Computed values

formula; symmetry; system; functional; remark; electronic density of states near the Fermi level (within about 0.2 eV) [states/eV per atom]
LaYS2; R-3m; (11-20) surface, 3.9 Å film; MS-PBEl; doubtful; 0.895
TaWMo4Al2; No. 166; -; DFT-r2SCAN; -; 0.847